DFT results

* aqueous reaction with reactants HF and Ge(SiH₃)₃(OSiH₃) and products GeF(SiH₃)₂(OSiH₃) and SiH₄, non-ionized species at 1 mol·L⁻¹ in pure water, solvent not modeled explicitly: LC-ωPBE-D3(BJ)/SMD//B3LYP-D4 (remark: checked against only a few measurements; the continuum hydrates HF too weakly) ΔG_rxn at 25 °C -42.8 kJ/mol
* amorphous In-Ga-Zn oxide (In:Ga:Zn = 1:3:6), O atom (bonded to 1 Ga and 2 Zn; 3.14 Å from the defect) at an O vacancy (charge +2; the missing O was bonded to 1 Ga and 3 Zn; nearest metals Ga at 2.1 Å, Zn at 2.4 Å, Zn at 2.4 Å, Zn at 2.6 Å and Zn at 2.9 Å): r²SCAN (remark: such values missed their lab check; a learned potential made the glass; includes a lasting rearrangement of the glass) ¹⁷O quadrupolar coupling constant C_Q 4.97 MHz, ηQ 0.39
* (31-40)-oriented 180° domain wall in GaN with the wurtzite structure, at +1% biaxial strain transverse to the polar axis, IDB* domain wall, kink-to-kink distance 3½ cells, step carried by the kinks already present: r²SCAN+rVV10 (remark: not checked against measurements; small changes of the gap are unreliable) theoretical Eg (of a single domain, on the supercell's k-mesh) 2.3 eV, theoretical Eg (with the walls, on the supercell's k-mesh) 2.2 eV, VBM shift relative to a single domain 0.05 eV, CBM relative to the single-domain CBM 0.02 eV
* Te-doped polar orthorhombic Hf₀.₅Zr₀.₅O₂ (Pca2₁) with Te on 12.5% of cation sites, stress-free, one Hf₁₄Zr₁₄Te₄O₆₄ SQS, monodomain, 1 = long axis, 3 = polarization direction with fluorite as the nonpolar reference: r²SCAN+rVV10 (remark: functionals disagree widely) electronic (clamped-ion) part of the piezoelectric coefficient e33 0.64 C/m2, internal-strain contribution to the piezoelectric constant e33 -1.42 C/m2
* nitrogen substituting for oxygen in amorphous indium gallium zinc oxide (In:Ga:Zn = 2:1:1), on O site, pre-defect bond distances to Ga/In/In = 1.87/2.05/2.14 Å, EC − EF = 0, w.r.t. ½N₂ and ½O₂: DD-PBE0 (remark: a learned potential made the glass; not checked against measurements, and a related check on crystals missed; a single hole may be bound too weakly; one site in one model) formation energy of the defect in the 0 charge state 4.57 eV
* H-covered Si(111), reaction Si3H8(g) + H* → SiH3* + Si2H6(g) (exchange with a surface group; the molecule's Si atom gives one of its own H atoms to the leaving group, and takes the surface's) at a surface Si atom, slab model with a 1.15 nm² lateral cell: transition-state theory on ωB97M-V//r²SCAN+rVV10 with a CCSD(T) cluster correction (remark: not checked against measurements; a higher saddle may lie on the way) log10 of the number of barrier crossings per second per free site from the gas at 1 Torr, 400 °C -10.1, log10 of the number of barrier crossings per second per free site from the gas at 1 Torr, 600 °C -7.3, log10 of the number of barrier crossings per second per free site from the gas at 1 Torr, 800 °C -5.6, log10 of the number of barrier crossings per second per free site from the gas at 1 Torr, 1000 °C -4.3, common logarithm of the rate constant in s⁻¹ for the adsorbed reactant to cross the barrier at 400 °C -1.4, common logarithm of the rate constant in s⁻¹ for the adsorbed reactant to cross the barrier at 600 °C 1.7
* hydrogen-terminated germanium (111) with one Ge-H bond per top-layer atom, etch step F2(g) → F (on the site's neighbour Ge and a further Ge) + F (on the site's own Ge), with the surface's Ge-Ge parted (the first reaction of F2 near the Ge-Ge back bond of (*Ge)3GeF), simulation box with 1.25 nm² in-plane area: rev-vdW-DF2//r²SCAN+rVV10 (remark: not checked against measurements) energy of the product state with respect to the non-interacting reactants -4.48 eV
* SrTiO₃ in the perovskite structure with 1 H_i and 1 Ti-site Al per 8 f.u., most favorable arrangement found, cell and ions relaxed, space group P1, referred to pseudo-cubic axes a ≤ b ≤ c: PBEsol (remark: not checked against measurements; the cell is polar, so this may be a frozen ferroelectric's response; omits the quantum motion that keeps real SrTiO3 non-polar; includes local shifts around the defects) point-charge polarization with formal ionic charges 11.5 μC/cm²
* hexagonal LaAg₃Al₂ (space group P6/mmm), at the r2SCAN equilibrium geometry: LAK + Boltzmann transport with a constant mean free path (remark: the same calculation in r2SCAN missed its lab check) 1/(e·abs(mean RH)) at 295 K 3.04 ×10²² cm⁻³, Hall mobility per nm of mean free path at 295 K 1.41 cm² V⁻¹ s⁻¹
* amorphous In-Ga oxide (In:Ga = 1:5), Ga atom (bonded to 4 O at 1.83 to 1.95 Å), defect-free, quenched sample 2: r²SCAN (remark: such values missed their lab check; a learned potential made the glass) ⁷¹Ga quadrupole coupling C_Q (eQV_zz/h) 21.8 MHz, ηQ 0.62
* SiGe (F-43m) with Sn replacing 1.56% of the Si atoms (3.7×10²⁰ cm⁻³), chemically ordered alloy, periodic neutral impurities, r2SCAN lattice of the undoped host, spin-orbit coupling neglected: HSE06 on r²SCAN geometries (remark: not checked against measurements) number of free carriers per dopant atom in the host bands 0.00, theoretical host Eg without dopants 1.092 eV, theoretical bandgap from the top of the filled bands to the bottom of the empty bands in the doped cell, on the sampled k-mesh 1.074 eV
* a-Si₃N₄ with an areal density of 4.3 per nm² for NH₂ and 4.3 per nm² for NH, reaction [C2H3O2]* + Ru(EtCp)(dmpd) → dmpd* + [C2H3O2]Ru(EtCp) (Ru(EtCp)(dmpd) = (2,4-dimethylpentadienyl)(ethylcyclopentadienyl)ruthenium) at a full inhibitor layer of acetic acid (bound by AcOH + NH2* → C2H3O2* + NH3; 4.3 per nm²), 1.16 nm² of surface per supercell: rev-vdW-DF2//r²SCAN+rVV10 (remark: not checked against measurements; from a constrained structure, not a true saddle; its edge-sharing tetrahedra may be unusually reactive; one patch of a glass that a learned potential made; the slab has a lower form) ETS − E(separated reactants) 4.86 eV, activation energy from the adsorbed state 5.70 eV
* amorphous InGaZnO4 of low density (5.53 g/cm³), Ga atom (bonded to 4 O; 2.93 Å from the defect) at interstitial H (charge +1; as a hydroxyl; nearest metals Ga at 2.3 Å, Zn at 2.6 Å, Zn at 2.7 Å, Ga at 2.9 Å and In at 3.1 Å): r²SCAN (remark: such values missed their lab check; a learned potential made the glass; the sign means little, as η is near 1) ⁷¹Ga quadrupole coupling C_Q (eQV_zz/h) -10.8 MHz, ηQ 0.91
* tetragonal moly disilicide (space group I4/mmm), substitutional Ru impurity at the Si site, element-rich limits at μi = μi(pure element) or where a vacancy formation energy reaches zero, other compounds neglected: RPBE on r²SCAN geometries (remark: not checked against measurements; may not be converged with the cell's size) solution energy of Ru under Mo-rich conditions, relative to bulk Ru 2.53 eV, solution energy of Ru under Si-rich conditions, relative to bulk Ru 3.22 eV
* the gas-phase ligand exchange Co(CH2CHCH2)(CO)3 + AlH3 → CoH(CO)3 + AlH2(CH2CHCH2): ωB97M-V//ωB97X-D3(BJ) (remark: not checked against measurements) enthalpy of reaction at 298 K 41.6 kJ/mol, ΔrG(100 °C, 1 bar) 24.4 kJ/mol, ΔrG(200 °C, 1 bar) 19.4 kJ/mol, ΔrG(300 °C, 1 bar) 14.2 kJ/mol, ΔrG(400 °C, 1 bar) 9.0 kJ/mol
* lone Ta atom on a substrate-free pristine 1H-NbS₂ single layer: rev-vdW-DF2 (remark: the same calculation in r2SCAN+rVV10 missed its lab check) E_sheet + E_free atom − E_sheet+atom at the most stable site 7.92 eV, energy of the transition state for crossing the sheet, with the free atom as zero -5.77 eV, ΔE at the most stable site vs. bulk Ta 0.33 eV, ETS for penetration vs. bulk Ta 2.48 eV
* cubic SrNbO₃, at the r2SCAN equilibrium geometry: HSE06 average carrier speed at the Fermi level 8.11 ×10⁵ m/s
* a 5-atom Sb cluster on a free monolayer of MoS2, with one top S in 16 missing, unreacted with the surface: r²SCAN+rVV10 (remark: this method missed its lab check; only one of the forms has an atom in the vacancy; the flat form isn't level) energy of the heaped or upright form less the flat-lying form -2.59 eV
* monoclinic arsenic(III) selenide, substitutional F impurity at the Se site, 4e Wyckoff site, 2 As neighbours, mean distance 2.41 Å: DD-RSH-CAM (remark: this method missed its lab check) most positive stable charge 1 e, lower limit of the stable charge states -1 e
* (0001) face of ruthenium with atomic oxygen adsorbed in one of every four hcp hollows (2×2 periodicity), reaction RuO4 → RuO3* + O*, 1.01 nm² of surface per supercell: RPBE//r²SCAN+rVV10 (remark: not checked against measurements) adsorbed-product state energy with respect to the isolated reactants -1.18 eV
* solid Zr(C8H13O3)4 (C8H13O3 has SMILES CC([O-])=CC(=O)OC(C)(C)C), molecular crystal, space group I41/a, 2 formula units per primitive cell: rev-vdW-DF2 (remark: this method missed its lab check on differences between like compounds) zero-point energy change on sublimation -5.4 kJ/mol
* transition state for N penetration into the Si-terminated IrSi(011) surface, axes b < a < c, 1.3 N atoms/nm², between its most stable site on the surface and that up to 2.15 Å deep: rev-vdW-DF2 (remark: a whole plane shifted sideways, so it may depend on the slab's size) lower frequency of the two N modes orthogonal to the reaction coordinate in a rigid host 522 1/cm, N local vibrational mode (LVM) frequency, higher of two normal to the migration path, host frozen 596 1/cm
* cubic Al₂Ca (space group Fd-3m), disorder due to antisite defects, long-range order parameter S = 0.01, with 1 fully ordered and 0 fully disordered: PBEsol (remark: the lattice partly rebuilt itself on relaxing; a cell changed shape, which a film might not allow) minimum Ca–Ca nearest-neighbor distance 3.13 Å, minimum Ca–Al nearest-neighbor distance 2.86 Å, minimum Al–Al nearest-neighbor distance 2.53 Å
* the gas-phase dissociation CF2CFCF2⁺ → C2F3 + CF2⁺, parent molecule: pentafluoroallyl radical: ωB97M-V//ωB97X-D3(BJ) (remark: not checked against measurements) reaction energy for dissociation at 0 K 6.93 eV
* reaction Rh(acac)(cod)* → Rh(cod)* + acac* on Rh(111) precovered with 0.6 acac per nm², 1.57 nm² cell, acac: acetylacetonate, cod: 1,5-cyclooctadiene: RPBE//rev-vdW-DF2 (remark: DFT didn't follow the whole path) TS energy vs. gas-phase reactant 0.89 eV
* In-Ga-Zn oxide (amorphous, 1:1:2 metal atomic ratio), O atom (bonded to 1 In, 1 Ga and 2 Zn; 2.90 Å from the defect) at an O vacancy holding one H (charge -1; as H on metal; the missing O was bonded to 1 Ga and 2 Zn; nearest metals Ga at 1.8 Å, Zn at 2.0 Å, Zn at 2.6 Å, Zn at 3.2 Å and Zn at 3.7 Å): LAK on r²SCAN geometries (remark: such values missed their lab check; a learned potential made the glass; it may ionize in a larger cell; metals trap two of the electrons, and in HSE06 such forms are almost never as stable as charge +1; includes a lasting rearrangement of the glass) ¹⁷O quadrupolar coupling constant C_Q 2.24 MHz
* theta-aluminium oxide, O vacancy neighboring the Al vacancy, charge +1, spin 1, on the Al site with 4 O at a mean 1.77 Å and the O site with 3 Al at a mean 1.83 Å, about C1 symmetry, nucleus: Al with 4 O at 1.76 to 1.79 Å, 6.04 Å from the atom with the most spin: r²SCAN on HSE06 geometries ²⁷Al nuclear quadrupole coupling constant (NQCC) -6.31 MHz, site spin magnetisation (Voronoi-cell integration) -0.003 electrons
* Mo(O)H₂⁻(g) → Mo(O)H(g) + H⁻(g): ωB97M-V//ωB97X-D3(BJ) (remark: not checked against measurements; a ground state's spin is unsure) reaction energy for dissociation at 0 K 3.63 eV
* 4H-carborundum (space group P6₃mc), substitutional Sr impurity at the C site, Wyckoff 2a site, 4-fold coordinated by Si, mean neighbour distance 1.89 Å: G0W0 from r²SCAN + r²SCAN relaxation energies (remark: a lower state may be missing; an unsure finite-size correction; the host's gap may be too narrow; a doubtful quasiparticle; not converged with the cell's size; not checked against measurements) (+2/+3) CTL above the VBM 1.58 eV
* B3 aluminium arsenide, O interstitial, -2 charge state, excluding phonon scattering by free carriers: HSE06 (partly with r²SCAN force constants) + T-matrix and Boltzmann transport (remark: the same calculation in r2SCAN missed its lab check on dopants that give free carriers; the defect's scattering is probably a little low) lattice thermal conductivity (LTC) with 1 × 10^17 defects/cm^3 at T = 300 K 99.7 W m⁻¹ K⁻¹, κ_lat(300 K) at a defect concentration of 1×10¹⁸ cm⁻³ 96.1 W m⁻¹ K⁻¹, κ_lat(300 K) at a defect concentration of 1×10¹⁹ cm⁻³ 74.3 W m⁻¹ K⁻¹, kph (300 K, defect conc. 1e20 cm⁻³) 33.9 W m⁻¹ K⁻¹, lattice thermal conductivity at 300 K for a defect concentration of 1 × 10²¹ cm⁻³ 11.9 W m⁻¹ K⁻¹
* free-standing (111) slab of polar orthorhombic (Pca21) Hf₀.₅Zr₀.₅O₂ with 5 cation layers, polar axis c, Hf and Zr in alternate planes, at +3% biaxial strain, with 1 × (OH⁻ added on the positive face and H⁺ added on the negative face) per 48 Å² cell: r²SCAN on r²SCAN+rVV10 geometries (remark: not checked against measurements; sensitive to the arrangement of H) E_vac(P+ face) − E_vac(P− face) 0.94 eV
* hexagonal YMgPd (space group P-62m), at the r2SCAN equilibrium geometry: r²SCAN + SOC ballistic-limit conductance per cross-sectional area, current crossing the (0001) plane 0.585 ×10¹⁵ S/m², ballistic-limit conductance per cross-sectional area, current crossing the (10-10) plane 0.328 ×10¹⁵ S/m², ballistic-limit conductance per cross-sectional area, current crossing the (11-20) plane 0.328 ×10¹⁵ S/m², ballistic-limit conductance per cross-sectional area, current crossing the (10-11) plane 0.552 ×10¹⁵ S/m²